Simulation summary

According to rSCAN, Si₂GeC (space group No. 115) (remark: doubtful: it includes the strain energy of another functional's geometry) has a mixing energy relative to SiGe and SiC in the F-43m structure of 464.9 meV/atom.